CCSD(T)//ωB97X-D3(BJ) gives the gas-phase dissociation WCp(NO) → W(NO) + Cp (remark: not checked against measurements; some of this molecule's thresholds have a large triples correction; a ground state's spin is unsure) a bond dissociation energy at 0 K of 4.33 eV. PBEsol ΔSCF on r2SCAN+rVV10 geometries predicts that an O atom (in C3H8AlO2; bonded to C and Al, and to Hf of the surface) of the adsorbed product of the step O-AlMe(OiPr)* + H2O → O-Al(OH)(OiPr)* + CH4 (earlier: AlMe2(OiPr) monomer binds at O-H and loses Me as CH4) on hydroxylated monoclinic HfO2(-111), with 2.3 terminal OH and 2.3 bridging OH per nm² (coverage 0.76 per nm²) (remark: its lab check passed, but had no case like this; the product may have lower forms) has a binding energy Eb of the oxygen 1s level with respect to the vacuum level of the surface without adsorbates (calibrated to one measured line) of 536.85 eV and an O 1s BE shift from the substrate signal of 1.50 eV. PBEsol on r2SCAN+rVV10 geometries predicts that a shorted FeCAP made of (001)-oriented Pca21 Hf₀.₅Zr₀.₅O₂ and Mo(110) electrodes (8 cation planes thick, ordered alloy, bcc Mo strained to fit the film, abrupt single-domain model, polarization counted from cubic fluorite, with 1 O added for each outermost cation at its top interface, polarized toward the top interface) (remark: not checked against measurements) has an E⊥ in the film (normal to the film plane, negative if opposing P) of 0.1 MV/cm. PBE0-D3(BJ)//ωB97X-D3(BJ) predicts that gaseous YCp2Br (name: bromobis(cyclopentadienyl)yttrium) (remark: not checked against measurements) has a first vertical ionization energy of 8.08 eV, a first adiabatic ionization energy of 7.96 eV, a vertical electron affinity EA_v of 0.45 eV, an EA (adiabatic) of 0.60 eV and a negative-ion vertical detachment energy of 0.62 eV. DFT-PBEsol gives rutile TiO2 with 1 La for Ti and 1 P for Ti in 16 formula units (lowest arrangement found, stress-free, space group P1, the ideal rutile cell's axes a ≤ b) (remark: not checked against measurements; the rutile cell is partly reconstructed; the rutile cell can't hold a distortion that may lower it; the cell is polar, so this may be a frozen ferroelectric's response; undoped rutile TiO2 comes out much too soft; includes local shifts around the defects) an ionic polarisation using formal charges of 36.8 μC/cm². hybrid DFT (HSE06) predicts that a Cr-on-Hf substitution in ordered Hf₀.₅Zr₀.₅O₂ (#7) (polar orthorhombic phase, Hf and Zr in alternate (001) planes, charge -1, spin 3/2, about C1 symmetry, nucleus: O with 1 Cr at 1.94 Å and 2 Zr at 2.02 to 2.17 Å, 1.94 Å from the atom with the most spin) has a ¹⁷O isotropic hyperfine coupling constant of 2.25 MHz, a uniaxial hyperfine constant b of the oxygen-17 nucleus (A∥ = a + 2b) of 1.98 MHz, an electric quadrupole interaction constant eQV_zz/h of O-17 of -2.66 MHz, an asymmetry of the EFG tensor of 0.73, a spin density integrated over the atom's Voronoi cell of 0.016 electrons and a spin-up minus spin-down s occupation in the atom's PAW sphere of -0.001 electrons. PBE0-D3(BJ)/SMD//B3LYP-D4 predicts that the Ge(GeH₃)₂(OH)-GeH₃/H2O etch reaction (germanium cluster model, Ge-Ge bond breaking, H₃PO₄-assisted, aqueous) (3 extra explicit H2O, [etchant] = 1 M, direct route, no adduct) (remark: this method missed its lab check; the change with temperature is unreliable; ωB97M-V's barriers for Ge and SiGe are far above those from measured etch rates) has a common logarithm of the transition-state theory (TST) rate per bond per second in 1 molar etchant at 80 °C of -9.6 and a common logarithm of the transition-state theory (TST) rate per bond per second in 1 molar etchant at 160 °C of -7.3. PBEsol ΔSCF on r2SCAN+rVV10 geometries gives a surface W atom (bonded to 10 W, and to Si of the adsorbate; 0.1 Å above the adsorbate-free surface's top heavy atom; one of 3 alike) beside reacted SiCl2 (split into ClSi (on W) and Cl (on W)) on bare W(110) (coverage 0.88 per nm²) (remark: its lab check passed, but had no case like this; other products may be lower) a W 4f7/2 core-level binding energy relative to EF (calibrated against one experimental peak) of 31.26 eV and a W 4f7/2 BE shift from the substrate signal of -0.14 eV. DFT (r2SCAN) predicts that an O atom (bonded to 3 In and 1 Zn; 3.57 Å from the defect) at interstitial H (charge -1; as H on metal; nearest metals In at 1.8 Å, In at 1.9 Å, Zn at 2.8 Å, Ga at 2.9 Å and Zn at 3.2 Å) in amorphous oxide with a metal composition of In:Ga:Zn = 5:1:3 (remark: such values missed their lab check; a learned potential made the glass; usually not the lowest form at this charge) has an oxygen-17 quadrupolar coupling C_Q of 1.28 MHz and an asymmetry ηQ of the quadrupole coupling tensor of 0.53. PBEsol on r2SCAN+rVV10 geometries gives perovskite KTaO3 with 4 Na for K in 8 formula units (one quasi-random cell, stress-free, space group Pmm2, pseudocubic axes a ≤ b ≤ c) (remark: not checked against measurements; functionals give different space groups) an average BEC of K along a of 1.12 e, an average Born effective charge of K along the b axis of 1.15 e, a mean potassium Born dynamical charge along c of 1.14 e, an average BEC of Na along a of 1.14 e, an average Born effective charge of Na along the b axis of 1.12 e and a mean sodium Born dynamical charge along c of 1.14 e. HSE06 ΔSCF on r2SCAN geometries gives a pair made of a Na-on-Mg substitution and an O monovacancy in rock salt magnesium monoxide (charge -1, atom: Mg with 5 O at 2.12 Å, 2.1 Å from the defect) (remark: such values missed their lab check, which had only other elements; the frozen core may make Mg's shifts 10 to 20% too large) a Mg 2p core-electron binding energy shift (ΔCEBE) relative to the pristine lattice of -0.81 eV. LAK on r2SCAN geometries predicts that a Zn atom (neighbours O at 1.93, 1.97 and 2.04 Å; nearest metal Zn at 2.75 Å; 2.04 Å from the defect) at an O vacancy holding one H (charge 0; as H on metal; the missing O was bonded to 4 Zn; nearest metals Zn at 2.0 Å, Zn at 2.0 Å, Zn at 2.1 Å, Zn at 2.3 Å and Zn at 3.5 Å) in amorphous GaZnO_x (Ga/Zn = 1/5) (remark: a learned potential made the glass; it may ionize in a larger cell; this form is never the stable one in HSE06) has a s-like net spin within the atom's PAW radius of 0.068 electrons, a p-projected spin density integrated over the atomic PAW sphere of 0.059 electrons and a d-projected spin population within the atomic PAW sphere of 0.006 electrons. RPBE at r2SCAN's lattice gives O on As's site next to O on As's site in zinc-blende GaAs (F-43m) (charge +2, C2v symmetry) a ⟨d(O–Ga)⟩ (other O of the defect pair, 3 neighbors, 64-site cell, 1 k-point) of 2.031 Å and a mean separation of one of the defect's two oxygen atoms from 3 neighbouring gallium atoms in a cell of 64 lattice sites sampled at one k-point of 2.036 Å. r2SCAN on HSE06 geometries predicts that Ge on La's site next to Si on La's site in hexagonal La2O3 (P-3m1) (charge +1, spin 1/2, about C1 symmetry, nucleus: La with 7 O at 2.33 to 2.76 Å, 3.44 Å from the atom with the most spin, mean of 2 alike) (remark: this charge is never the stable one; the isotropic part lacks core polarization) has an isotropic hyperfine constant a_iso of ¹³⁹La of 18.8 MHz and a b(¹³⁹La) (A∥ = a_iso + 2b) of 2.08 MHz. r2SCAN with a full core hole predicts that an O atom (neighbours Zn at 1.98 Å (which has 4 O), Zn at 2.05 Å (4 O), Zn at 2.09 Å (5 O), In at 2.33 Å (5 O)) in amorphous InZnO_x (In/Zn = 1/2) (quenched, defect-free, sample ID 5, 1 eV broadening applied, energy calibrant: measured ZnO peak) (remark: such values missed their lab check; a learned potential made the glass) has an oxygen K-edge XAS onset (0.25 Mb cross-section threshold) of 531.43 eV, a normalized first moment of the O K-edge XAS spectrum over 528–548 eV of 538.19 eV, an E_peak (O K-edge XAS, peak 1 of 2) of 533.0 eV and an O K-edge XAS peak position (peak 2 of 2) of 538.0 eV. DFT-PBEsol predicts that N diffusion along the coincidence interface of Ru(0001) with N-terminated TiN(111) (matched at 16:13 surface cells, rotated by 13.9°, TiN strained by 0.3% and 0.3%) (remark: the same calculation in r2SCAN missed its lab check; an idealized interface; some host atoms leave their sites in the lowest form) has a ΔE_seg (reference: most stable solute site in bulk Ru, negative = segregation favored) of -0.95 eV. ωB97M(2) with measured sublimation enthalpies and rev-vdW-DF2's formation energy of the solid gives the reaction MoOCl4(g) + 3 SiH3CH3(g) → MoSi2(s) + SiCl4(g) + CO(g) + 5 H2(g) + 2 CH4(g) (remark: the same calculation in ωB97M-V missed its lab check) a 298 K reaction enthalpy of -3.73 eV. DD-RSH-CAM gives a Ru-on-Al substitution in ordered AlSb₀.₅As₀.₅ (#115) (ordered phase of the alloy) a nearest-neighbour Ru–As distance, charge state +1 of 2.39 Å, a ruthenium displacement from the lattice site in the +1 charge state of 0.09 Å, a nearest-neighbour Ru–As distance, charge state 0 of 2.42 Å, a ruthenium displacement from the lattice site in the 0 charge state of 0.20 Å, a nearest-neighbour Ru–As distance, charge state -1 of 2.49 Å and a ruthenium displacement from the lattice site in the -1 charge state of 0.08 Å. r2SCAN-D4/SMD//B3LYP-D4 gives Si–N bond cleavage in the silicon nitride cluster model SiH(OH)₂-NHSiH₃ by HF with HCl in aqueous solution (associative mechanism, 3 additional explicit waters, preformed etchant complex at 1 mol/L) (remark: this method missed its lab check; ωB97M-V's Si-N barriers are far below those from measured etch rates) a maximum Gibbs energy rise from the reactants or any minimum to a later transition state at 25 °C of 24.5 kJ/mol and a log10 of the Eyring rate constant per bond (s⁻¹) at 25 °C and 1 M preassociated etchant of 8.5. HSE06 (relaxed in HSE06) gives N on O's site in amorphous In-Ga oxide (In:Ga = 1:5) (at an O site originally bonded to Ga at 1.86 Å, Ga at 1.89 Å, In at 2.08 Å) (remark: a learned potential made the glass; not checked against measurements, and a related check on crystals missed; one site in one model) a (0/1-) level's depth below the conduction band minimum of 1.07 eV and a (0/1-) level relative to the valence band maximum of 2.21 eV. rev-vdW-DF2 gives adsorbed SiH₃SiH₂SiH₂ on Si-terminated NiSi₂(111) carrying 15.6 pre-adsorbed Ni per nm² (supercell area of 1.15 nm²) (remark: this method missed its lab check on clean surfaces; an adsorbate has partly split; an adsorbed state may be short-lived) a formation energy ΔEf with respect to gaseous SiH₄ and H₂ of -3.71 eV. DFT-PBEsol gives randomly placed interstitial C atoms in CoSi2 (Fm-3m) (2.9 per 100 lattice sites, begun on the site that a learned potential chose) (remark: the interstitials may not be on their most stable site; not fully relaxed) a per-interstitial energy change on starting instead near Co sites, with the Co atoms moved between the sites of -0.26 eV and an energy change per interstitial when started instead from the DFT-search site of -0.07 eV. DFT-PBEsol predicts that a single Zn adatom on 4H-SiC(0001), with one H on each top Si atom (remark: the same calculation in r2SCAN+rVV10 missed its lab check on barriers; a barrier under about 0.01 eV isn't resolved) has a hopping diffusion barrier E_hop along the lowest-barrier direction of 0.004 eV. HSE06 (partly with r2SCAN force constants) + T-matrix and Boltzmann transport gives interstitial Pt in cubic indium monophosphide (#216) (neutral charge state) (remark: the same calculation in r2SCAN missed its lab check; from a small supercell, whose images affect the defect strongly; rough, as an atom is too loosely held to be harmonic) a defect concentration for a 10% reduction in lattice thermal conductivity at 300 K of 4.6e+17 per cm³ and a defect concentration for a 50% reduction in lattice thermal conductivity at 300 K of 9.4e+18 per cm³.